Calculated properties

monoclinic HfO2 (P21/c), Lu–Si complex (Lu_Hf–Si_Hf), spin-1/2 center with charge 0 and roughly C1 symmetry | r2SCAN on HSE06 geometries (remark: a lower, rearranged state exists) | total spin-up minus spin-down population of the Hf atoms: -0.02 electrons | total spin-up minus spin-down population of the Lu atoms: 0.00 electrons | total spin-up minus spin-down population of the O atoms: 1.02 electrons | total spin-up minus spin-down population of the Si atoms: -0.01 electrons
alpha-quartz SiO2 (P3221), Hf–Li complex (Hf_Si–Li_i), spin-1/2 center with charge 0 and roughly C2 symmetry | r2SCAN on HSE06 geometries (remark: this charge is never the stable one) | total spin-up minus spin-down population of the Hf atoms: 0.59 electrons | total spin-up minus spin-down population of the Li atoms: 0.01 electrons | total spin-up minus spin-down population of the O atoms: 0.38 electrons | total spin-up minus spin-down population of the Si atoms: 0.03 electrons
ZrHfO4 (Pc), La–La complex (La_Hf–La_Zr), ferroelectric orthorhombic phase with alternating (001) planes of Hf and Zr, q = -1, S = 1/2, near-C1 symmetry | DD-PBE0 on HSE06 geometries (remark: this charge is never the stable one; the defect's images may have set the spin's place) | total spin-up minus spin-down population of the Hf atoms: -0.02 electrons | total spin-up minus spin-down population of the La atoms: 0.01 electrons | total spin-up minus spin-down population of the O atoms: 1.03 electrons | total spin-up minus spin-down population of the Zr atoms: -0.01 electrons